Computed values

Within rev-vdW-DF2, subsurface hydrogen occupying an interstitial position in Ir(111) (6 H adatoms per cell (10.3 nm⁻²), the most weakly bound one moved to its preferred site between 2.15 and 4.3 Å deep while the rest remain adsorbed) is found to have a lowest of the three vibrational frequencies of H (host atoms fixed) of 520 cm^-1, a vibrational wavenumber of H in the frozen host (intermediate mode of three) of 549 cm^-1 and a highest of three vibrational eigenfrequencies with only the H atom free to move of 569 cm^-1.

H(ads) on the Pd (111) facet (hydrogen coverage of 1.7 nm⁻², most stable position) was studied in rev-vdW-DF2, where its lowest of the three vibrational frequencies of H (host atoms fixed) equals 839 cm^-1, its vibrational wavenumber of H in the frozen host (intermediate mode of three) equals 847 cm^-1 and its highest of three vibrational eigenfrequencies with only the H atom free to move equals 971 cm^-1.

Within rev-vdW-DF2, Co/Si-terminated CoSi₂(110) with H in a subsurface interstitial position (areal hydrogen concentration 1.2 nm⁻², lowest-energy configuration with the atom 2.15–4.3 Å below the surface) is found to have a lowest of the three vibrational frequencies of H (host atoms fixed) of 606 cm^-1, a vibrational wavenumber of H in the frozen host (intermediate mode of three) of 642 cm^-1 and a highest of three vibrational eigenfrequencies with only the H atom free to move of 2043 cm^-1.

Within rev-vdW-DF2, the transition state for diffusion of H into the Si-terminated IrSi(011) surface (axes b < a < c, 1.3 H atoms/nm², between its most stable site up to 2.15 Å deep and that 2.15 to 4.3 Å deep) (remark: a whole plane shifted sideways, so it may depend on the slab's size) is found to have a H local-mode frequency, lower of two normal to the migration path, host frozen of 869 cm^-1 and an upper transverse-mode frequency of hydrogen in the rigid-lattice approximation of 1812 cm^-1.

subsurface interstitial H under the Mo(110) surface (the most weakly bound atom of an adsorbed layer of 14.3 H atoms/nm² (8 per cell), with the others left on the surface, most stable site 2.15 to 4.3 Å deep) was studied in rev-vdW-DF2, where its lowest of the three vibrational frequencies of H (host atoms fixed) equals 1034 cm^-1, its vibrational wavenumber of H in the frozen host (intermediate mode of three) equals 1483 cm^-1 and its highest of three vibrational eigenfrequencies with only the H atom free to move equals 1507 cm^-1.

Ni/Si-terminated NiSi(111) with H in a subsurface interstitial position (axes b < a < c, the most weakly bound atom of an adsorbed layer of 10.4 H atoms/nm² (8 per cell), with the others left on the surface, most stable site up to 2.15 Å deep) was studied in rev-vdW-DF2, where its lowest of the three vibrational frequencies of H (host atoms fixed) equals 675 cm^-1, its vibrational wavenumber of H in the frozen host (intermediate mode of three) equals 905 cm^-1 and its highest of three vibrational eigenfrequencies with only the H atom free to move equals 1357 cm^-1.